Computed values

compound & symmetry & method & result \\
\hline
hexagonal mercury monoxide & - & HSE06 hybrid DFT & theoretical direct band gap 2.70 eV \\
Ba3Sc2UO9 & P-3m1 & r2SCAN meta-GGA & formation energy from the elements -3.53 eV atom⁻¹ \\
Lu$_{3}$YTe$_{6}$ & #12 & r²SCAN+rVV10 & mean atomic volume 33.1 Å3/atom \\
MnZr$_{2}$Cl$_{6}$ & #156 & r²SCAN+U & mean atomic volume 22.9 Å3/atom \\